DFT results

According to DFT (r2SCAN), TaRuIrPt (Pmmm) has a ⟨q_Bader⟩(Ta) of 1.70 e, a ⟨q_Bader⟩(Ru) of -0.17 e, a ⟨q_Bader⟩(Ir) of -0.71 e and a ⟨q_Bader⟩(Pt) of -0.83 e. At the r2SCAN+rVV10 level, C7H7NO3 (P-1) shows a pressure coefficient of the band gap dE_g/dP of -110 meV/GPa, a theoretical band-gap deformation potential dE_g/d ln V of 1.29 eV, a theoretical rate of change of the minimum vertical gap with the natural logarithm of volume of 0.78 eV and a hydrostatic bulk modulus of 11.8 GPa. At the DFT (r2SCAN) level, HfMn6Sn6 (P6/mmm) shows a formation energy of -0.10 eV per atom. According to DFT (r2SCAN), RbYF4 (Cmcm) has a volume per atom of 20.3 Å3/atom.